DFT results

According to DFT-r2SCAN, Rh2LuSb [Fm-3m] has a crystallographic density Dx of 11.94 g/cm³, a cohesive energy of 5.22 eV per atom and an electronic DOS g(EF) of 0.88 per eV per atom. At the DFT-r2SCAN level, RbLiO [Pnma] shows a calculated electronic band gap of 3.01 eV. At the VASP (PBE-D3) level, CAN-SiO2 (346 K, 8 bar) (10% CF4 in N2, emptied to 0.02 bar) shows a gravimetric working capacity of 0.235 mmol/g and a proportion of the adsorbed gas released of 85.0 %. According to VASP (PBEsol), beryllium-doped GaP with a dopant concentration of 10^18.5 cm⁻³, grown at 480 °C with anion share 0.8 and a hydrogen partial pressure of 10^0 bar has a log10 of the hole concentration in cm⁻³ of 18.41, a common logarithm of the compensating charge per cubic centimetre of 12.77, a log10 of the solubility limit in cm⁻³ of 18.61 and a supersaturation Δμ of -0.0361 eV.